DFT results

Task: estimate the PBE+SOC result for TaTiGeSi3 in C2, No. 5.
Answer: average DOS within approximately ±0.2 eV of the Fermi level 0.259 states/eV per atom

Q: What does PBEsol give for hexagonal tungsten mononitride in P-6m2, No. 187 (uniaxial strain ∥ [1-100]: -1.6%)?
A: The average DOS within approximately ±0.2 eV of the Fermi level is 0.518 states/eV per atom and the average v_F is 7.036 10⁵ m/s.

Task: estimate the PBEsol+SOC result for TiZrN2 in P4/mmm (at 4 GPa).
Answer: average DOS within approximately ±0.2 eV of the Fermi level 0.411 states/eV per atom and average v_F 7.422 10⁵ m/s

Task: estimate the PBEsol result for PbZr2O3 in P-6m2, No. 187 (at 6 GPa).
Answer: average DOS within approximately ±0.2 eV of the Fermi level 0.483 states/eV per atom

Task: estimate the LDA result for a sheet of TiZrWS6.
Answer: average DOS within approximately ±0.2 eV of the Fermi level 0.594 states/eV per atom

Q: What does PBEsol give for Ti4C3N in R-3m (+1.2% biaxial strain in the (0001) plane)?
A: The average DOS within approximately ±0.2 eV of the Fermi level is 0.201 states/eV per atom, the elastic strain energy is 5.108 meV atom⁻¹ and the mean biaxial stress (tension positive) is 7.048 GPa.

Task: estimate the r2SCAN result for Mo5W in P4/mmm, No. 123 (uniaxial strain ∥ [001]: -0.8%).
Answer: average DOS within approximately ±0.2 eV of the Fermi level 0.485 states/eV per atom

Q: What does PBE give for Ni2Co2FeAl3 in I4mm, No. 107 (uniaxial strain ∥ [100]: -0.8%)?
A: The average DOS within approximately ±0.2 eV of the Fermi level is 0.502 states/eV per atom, the spin polarisation near the Fermi level is -17.91 % and the max. atomic spin moment m_s is 2.770 Bohr magnetons.

Q: What does PBEsol give for NiCo3Ru4 in P4/mmm, No. 123 (constrained to the Fe4Co3Ni lattice)?
A: The average DOS within approximately ±0.2 eV of the Fermi level is 1.522 states/eV per atom, the spin polarisation near the Fermi level is -45.48 % and the max. atomic spin moment m_s is 1.301 Bohr magnetons.

Task: estimate the r2SCAN result for cadmium phosphide (Cd3P2) in P-3m1, No. 164.
Answer: average DOS within approximately ±0.2 eV of the Fermi level 0.113 states/eV per atom

Task: estimate the r2SCAN result for Pd2GeSi in P4mm, No. 99 (strained +2.25% in shear between [110] and [001]).
Answer: average DOS within approximately ±0.2 eV of the Fermi level 0.227 states/eV per atom, average v_F 7.832 10⁵ m/s, elastic strain energy 1.702 meV atom⁻¹ and shearing stress 1.587 GPa

Q: What does MS2 give for NiFe3 in Pm-3m, No. 221 (constrained to the Fe3Pt lattice)?
A: The average DOS within approximately ±0.2 eV of the Fermi level is 1.083 states/eV per atom, the average v_F is 2.924 10⁵ m/s, the spin polarisation near the Fermi level is -73.79 % and the max. atomic spin moment m_s is 2.833 Bohr magnetons.

Task: estimate the PBEsol result for Pt3PdSi4 in Pm (+2% biaxial strain in the (010) plane).
Answer: average DOS within approximately ±0.2 eV of the Fermi level 0.254 states/eV per atom, elastic strain energy 8.319 meV atom⁻¹ and mean biaxial stress (tension positive) 4.530 GPa

Task: estimate the revTPSS result for AlW in Cmmm, No. 65.
Answer: average DOS within approximately ±0.2 eV of the Fermi level 0.444 states/eV per atom and average v_F 7.009 10⁵ m/s

Q: What does LAK give for titanium monosilicide (TiSi) in Cmmm, No. 65?
A: The average DOS within approximately ±0.2 eV of the Fermi level is 0.534 states/eV per atom and the average v_F is 4.894 10⁵ m/s.

Q: What does PBE give for ZrNbCN in R3m, No. 160?
A: The average DOS within approximately ±0.2 eV of the Fermi level is 0.339 states/eV per atom and the average v_F is 6.496 10⁵ m/s.

Q: What does PBEsol give for Mo3W4 in Fmm2, No. 42 (biaxial ε_∥ = -1%, (001) plane)?
A: The average DOS within approximately ±0.2 eV of the Fermi level is 0.539 states/eV per atom, the elastic strain energy is 5.270 meV atom⁻¹ and the mean biaxial stress (tension positive) is -5.434 GPa.

Q: What does PBE give for Mo2NbTaP4 in Amm2, No. 38 ((001) biaxial strain, ε_∥ = +3%, ε_⊥ = 0)?
A: The average DOS within approximately ±0.2 eV of the Fermi level is 0.532 states/eV per atom, the elastic strain energy is 40.50 meV atom⁻¹ and the mean biaxial stress (tension positive) is 13.42 GPa.

Q: What does MS2 give for Sc in Im-3m?
A: The average DOS within approximately ±0.2 eV of the Fermi level is 2.320 states/eV per atom and the average v_F is 2.295 10⁵ m/s.

Task: estimate the r2SCAN result for CsCl-type nickel monoaluminide.
Answer: average DOS within approximately ±0.2 eV of the Fermi level 0.400 states/eV per atom, average v_F 7.223 10⁵ m/s, direction-averaged Drude plasma frequency 7.339 eV and directionally averaged resistivity–mean free path product 7.274 10⁻¹⁶ Ω m²

Task: estimate the PBE result for hcp iridium in P63/mmc, No. 194.
Answer: average DOS within approximately ±0.2 eV of the Fermi level 1.229 states/eV per atom, average v_F 5.266 10⁵ m/s, modulus of rigidity (Hill average) 140.0 GPa, Hill-averaged Young's modulus 369.8 GPa, energy relative to fcc 73.79 meV atom⁻¹ and Voigt-Reuss-Hill Poisson ratio ν_VRH 0.320
In the lab, Ir (A1 (fcc), Fm-3m) shows a Poisson's ratio of 0.262. In the lab, Ir (Fm-3m) shows a shear modulus of 220 GPa (298 K). In the lab, Ir (fcc, Fm-3m) shows a Young's modulus of 530 GPa (298 K, annealed).

Q: What does PBEsol give for a sheet of MoZrS4?
A: The average DOS within approximately ±0.2 eV of the Fermi level is 0.574 states/eV per atom.

Q: What does PBE give for YIn3N4 in Pmmm (remark: doubtful)?
A: The average DOS within approximately ±0.2 eV of the Fermi level is 0.010 states/eV per atom.

Q: What does PW91 give for NiAuSeTe in R3m, No. 160 (at 12 GPa) (remark: doubtful: the average over energy may be far from the value at the Fermi level itself, and can even change the other way)?
A: The average DOS within approximately ±0.2 eV of the Fermi level is 0.536 states/eV per atom.